Calculated properties

Q: What does r2SCAN+rVV10 give for Ba₂LaRh(001) (space group P4/nmm)?
A: The work function is 2.61 eV.

Task: estimate the r2SCAN+rVV10 result for S(101̄1) (space group R3̄).
Answer: ionization potential 5.91 eV

Q: What does G0W0@r2SCAN give for HfSn₂ (space group P6/mmm)?
A: The lifetime of electrons at 2 eV by G0W0 is 8.01 fs, the inelastic mean free path of electrons at 2 eV by G0W0 is 6.0 nm, the inelastic mean free path of electrons at 5 eV by G0W0 is 1.4 nm, the lifetime of holes at 2 eV by G0W0 is 6.4 fs and the inelastic mean free path of holes at 2 eV by G0W0 is 4.9 nm.

Task: estimate the DFT (r2SCAN) result for the (21-30) surface of Hf5Al3C (space group P63/mcm).
Answer: work function 4.55 eV